HSE06 on r²SCAN geometries predicts that an O atom (bonded to 1 In, 2 Ga and 1 Zn; 3.00 Å from the defect) at interstitial H (charge -1; as H on metal; nearest metals Ga at 1.6 Å, Zn at 3.0 Å, In at 3.0 Å, Zn at 3.1 Å and Ga at 3.2 Å) in amorphous InGaZnO4 (cooled at 270 K/ps) (remark: such values missed their lab check; a learned potential made the glass; usually not the lowest form at this charge; includes a lasting rearrangement of the glass) has a ¹⁷O quadrupole coupling constant (C_Q) of -2.51 MHz.